First-principles data

formula	space group	case	lab value	method	remark	result
MoGeSi	I4mm	-	-	PBE	-	bulk modulus 181 GPa
Ga$_{2}$CO	P3m1	(11$\bar{2}$0) face, d$_{slab}$ = 8.3 Å	-	PBE	-	work function 5.0 eV
Ga$_{2}$AsN	P$\bar{4}$m2	-	-	r2SCAN	-	density 5.767 g/cm³; mean distance to the nearest neighbour 2.137 Å; mean distance from N to its 4 nearest neighbours 2.062 Å; mean distance from As to its 4 nearest neighbours 2.363 Å
Sc$_{3}$Al$_{2}$N$_{5}$	C2/m	-	-	SevenNet-0 (machine-learned potential)	-	shear modulus (Hill average) 119.0 GPa; Young's modulus (Hill average) 307.6 GPa
CrFeO3	R-3	Cd substituting for Fe, 1 in 8	-	PBE	-	net spin moment of the cell 12 μB; largest spin moment on one atom 3.507 μB
Ga$_{3}$Sc$_{2}$AlN$_{6}$	P31m	(10$\bar{1}$0) face, d$_{slab}$ = 9.9 Å	-	PBE	-	electron affinity 2.1 eV
TaAsCl	R3m	freestanding sheet, 1-layer-thick film	-	PBE+D3(BJ)	doubtful	work function 5.0 eV
w-BN	P63mc	(10-10) surface, 19.9 Å film	bulk BN (hexagonal, P63/mmc): band gap 5.9 eV	r2SCAN	-	calculated band gap 4.3 eV
AlInO$_{3}$	C2/m	-	-	PBE	doubtful	hole mass (harmonic mean over directions) 4.828 m_e
TiSiO$_{4}$	Cmmm	-	-	r2SCAN	-	lattice constant a 6.223 Å; lattice constant b 6.292 Å; lattice constant c 2.794 Å; density 4.249 g/cm³; mean distance to the nearest neighbour 1.822 Å; shortest distance between two atoms 1.799 Å
SnF$_{2}$	P4$_{1}$2$_{1}$2	(001) face, d$_{slab}$ = 6.4 Å	-	PBE0@PBE	-	electron affinity 2.1 eV
eta-AuSn$_{4}$	Ccce	(110) face, d$_{slab}$ = 8.6 Å	-	r2SCAN	-	surface energy 0.4 J/m²
TiMoSi$_{2}$	Pmn2$_{1}$	-	-	SevenNet-l3i5 (machine-learned potential)	without LO-TO splitting	highest zone-center phonon frequency 421 cm⁻¹
Ti$_{3}$MoAl$_{8}$	Imm2	neutral Al vacancy (site 6 of 8), 24 atoms/cell	-	r2SCAN	-	density of states within about 0.4 eV of the Fermi level 0.526 states/eV per atom
galena (PbS)	-	(110) face, d$_{slab}$ = 8.5 Å	bulk PbS (NaCl type, Fm-3m): band gap 0.42 eV	HSE06	-	calculated band gap 2.1 eV
WTaTe$_{4}$	P$\bar{6}$m2	neutral W vacancy, 24 atoms/cell	-	rev-vdW-DF2	-	density of states within about 0.4 eV of the Fermi level 0.689 states/eV per atom
Ta$_{3}$Ge$_{2}$Si$_{4}$	C222	-	-	optB88-vdW	-	formation energy -0.2 eV per atom
CoCuAl	F$\bar{4}$3m	(110) face, d$_{slab}$ = 9.7 Å	-	PBEsol	doubtful	density of states within about 0.2 eV of the Fermi level 0.708 states/eV per atom
B1 NaBr	-	(110) face, d$_{slab}$ = 4.3 Å	NaBr (Fm-3m): surface energy 0.178 J/m² ((001) face, extrapolated to 0 K, cleavage or contact angle)	PET-MAD-S 1.6 (machine-learned potential)	-	surface energy 0.3 J/m²
Pb4SnS3Te2	I4mm	(010) surface, 6.2 Å film	-	r2SCAN	-	calculated band gap 0.8 eV
KSb	P21/c	(010) surface, 7.1 Å film	-	PBE+D3	-	electron affinity 2.9 eV
TaRuCoAl	P4mm	(110) face, d$_{slab}$ = 8.8 Å	-	revPBE	doubtful: it includes the strain energy of another functional's geometry	surface energy 1.8 J/m²
Ag$_{2}$InGaTe$_{4}$	I$\bar{4}$	substitutional Ti impurity at the Ga site, 1-in-5 replacement	-	PBE	-	net spin moment of the cell 0.989 μB; largest spin moment on one atom 0.870 μB
SnSi3Ge4	Amm2	neutral Sn vacancy, 32-atom cell, from the pure elements	-	PBE	-	formation energy 1.8 eV
NbOSe	P63mc	sheet, 2 layers	-	LDA	-	cleavage energy 0.2 J/m²
ScAlN$_{2}$	P4/mmm	neutral Sc vacancy, 32 atoms/cell	-	HSE06	doubtful	net spin moment of the cell 0.250 μB; largest spin moment on one atom 0.044 μB
YSc$_{2}$N$_{3}$	I4/mmm	-	-	RPBE	doubtful: it includes the strain energy of another functional's geometry	formation energy -1.8 eV per atom
L12 Pt$_{3}$Fe	-	(111) face, d$_{slab}$ = 8.9 Å	-	vdW-DF-cx	not the ground state	work function 5.4 eV
Hf3ZrO8	I-42m	neutral Hf vacancy (site 2 of 2), 24-atom cell	-	PBE	-	mean outward shift of the defect site's first shell of neighbours 0.148 Å; largest shift of a host atom 0.190 Å
WMo$_{3}$N$_{4}$	P$\bar{6}$m2	neutral N vacancy (next to 6 Mo), 32 atoms/cell	-	vdW-DF	-	density of states within about 0.4 eV of the Fermi level 0.414 states/eV per atom
FeCoNi	Imm2	(010) face, d$_{slab}$ = 8.8 Å	-	PBEsol	-	surface energy 2.8 J/m²
AlVC$_{2}$	R3m	(11$\bar{2}$0) face, d$_{slab}$ = 9.8 Å	-	PBEsol	-	mean distance to the nearest neighbour 1.870 Å; distance between the film's outermost nuclei 8.251 Å; shortest distance between two atoms 1.771 Å